First-principles data

With r2SCAN+rVV10, we obtain for Mn3Se2S (space group Cmcm) a crystallographic density D_x of 5.29 g/cm3, an energy relative to the most stable decomposition products of 7 meV atom⁻¹ and a crystal binding energy relative to isolated atoms of 4.13 eV atom⁻¹. With DFT-PBE, we obtain for Ti2V3ZnSb3 (space group P6_3/mcm) a crystallographic density D_x of 7.45 g/cm3, a crystal binding energy relative to isolated atoms of 4.18 eV atom⁻¹ and a total density of states (TDOS) at E_F of 0.85 per eV per atom. With DFT-r2SCAN, we obtain for SrGeTeO6 (space group P312) a crystallographic density D_x of 5.24 g/cm3, an energy relative to the most stable decomposition products of -58 meV atom⁻¹ and a crystal binding energy relative to isolated atoms of 4.75 eV atom⁻¹. Calculations on Ge2AsNCl2 (space group Pc) with rev-vdW-DF2 yield a crystallographic density D_x of 3.52 g/cm3. With r2SCAN+U, we obtain for brannerite-type MgV2O6 a crystallographic density D_x of 3.66 g/cm3. With r2SCAN+U, we obtain for FeAl2O3(AsO4) (space group Cm) a crystallographic density D_x of 4.02 g/cm3 and an energy relative to the most stable decomposition products of 50 meV atom⁻¹. In experiments on Cs2GeF6 (Fm-3m), the density is 4.1 g/cm³ (298 K). With r2SCAN+rVV10, we obtain for Cs2GeF6 (space group P4_2/mnm) a crystallographic density D_x of 3.23 g/cm3, an energy relative to the most stable decomposition products of 82 meV atom⁻¹ and a crystal binding energy relative to isolated atoms of 4.20 eV atom⁻¹. Calculations on Ba2Ir3In (space group R-3m) with DFT-r2SCAN yield a crystallographic density D_x of 12.26 g/cm3, an energy relative to the most stable decomposition products of 250 meV atom⁻¹, a crystal binding energy relative to isolated atoms of 4.83 eV atom⁻¹ and a total density of states (TDOS) at E_F of 0.49 per eV per atom. With DFT-r2SCAN, we obtain for NiRhP (space group P4/nmm) a crystallographic density D_x of 9.00 g/cm3, an energy relative to the most stable decomposition products of -24 meV atom⁻¹, a crystal binding energy relative to isolated atoms of 5.20 eV atom⁻¹ and a total density of states (TDOS) at E_F of 0.12 per eV per atom. Calculations on Ba2Mg14Al3 (space group R-3m) with DFT-r2SCAN yield a crystallographic density D_x of 2.45 g/cm3, an energy relative to the most stable decomposition products of -2 meV atom⁻¹, a crystal binding energy relative to isolated atoms of 2.14 eV atom⁻¹ and a total density of states (TDOS) at E_F of 0.42 per eV per atom. Calculations on GdZnSn (space group P3m1) with DFT-r2SCAN yield a crystallographic density D_x of 7.92 g/cm3, an energy relative to the most stable decomposition products of 73 meV atom⁻¹, a crystal binding energy relative to isolated atoms of 3.51 eV atom⁻¹ and a total density of states (TDOS) at E_F of 0.39 per eV per atom. Calculations on LaOs2Al2B (space group P4/mmm) with DFT-r2SCAN yield a crystallographic density D_x of 9.58 g/cm3, an energy relative to the most stable decomposition products of -32 meV atom⁻¹, a crystal binding energy relative to isolated atoms of 6.18 eV atom⁻¹ and a total density of states (TDOS) at E_F of 0.31 per eV per atom.